First-principles data

- atomic Kr (one atom) on free-standing graphene with a single-ring hexavacancy lined by 6 N atoms in place of its rim carbons, at the penetration transition state: r²SCAN+rVV10 harmonic wavenumber of the guest with the sheet held still (highest mode) 161 cm-1, harmonic wavenumber of the guest with the sheet held still (2nd highest mode) 154 cm-1, imaginary wavenumber along the path with the sheet held still 111 cm-1
- one F atom on free-standing monolayer h-BN with a four-atom hole (one N and its three neighbours) whose 6 rim atoms are replaced by O, at the transition state for passing through: r²SCAN+rVV10 (remark: within the noise) harmonic wavenumber of the guest with the sheet held still (3rd highest mode, negative if imaginary) -55 cm-1
- one CO molecule on free-standing monolayer h-BN with a ten-atom hole (two fused rings) whose 8 rim atoms each carry one H, the relaxed defect's two sides differ, and one is called the upper, at the transition state for passing through: r²SCAN+rVV10 (remark: within the noise) harmonic wavenumber of the guest with the sheet held still (4th highest mode) 86 cm-1, harmonic wavenumber of the guest with the sheet held still (5th highest mode) 38 cm-1, imaginary wavenumber along the path with the sheet held still 55 cm-1
- one Ne atom on free-standing pristine monolayer 1H-WSe2, at the transition state for passing through: r²SCAN+rVV10 harmonic wavenumber of the guest with the sheet held still (highest mode) 429 cm-1, harmonic wavenumber of the guest with the sheet held still (2nd highest mode) 422 cm-1